Calculated properties

crystal  space group  functional  remark  E_f [eV atom⁻¹]
In2Ga3AlSb6  #115  r2SCAN+D3(BJ)  doubtful: it includes the strain energy of another functional's geometry  -0.2
Fe2CoPd3  #123  DFT-HSE06  doubtful: it includes the strain energy of another functional's geometry  -0.3
RhCoP  #129  PET-OMat-S (machine-learned potential)  -  -0.6
Li2Sc2TiRu3O12  #1  DFT-r2SCAN  -  -2.3
Ca9TeSe2C9  #189  MACE-MPA-0 (machine-learned potential)  -  -0.6
TiPdAu2  #59  PET-OMat-S (machine-learned potential)  -  -0.5
ordered MgS0.5Te0.5  #160  DFT-PBEsol  -  -1.1
BaSb2B2O7  #155  DFT-HSE06  -  -2.2
V2Mo3  #166  DFT-r2SCAN  -  -0.1
Zr2FeSi2  #127  optB88-vdW  doubtful: it includes the strain energy of another functional's geometry  -0.7
GaVO4  #63  r2SCAN+rVV10  -  -2.4
Pd7Cu4Ga  #164  DFT-PBEsol  -  -0.2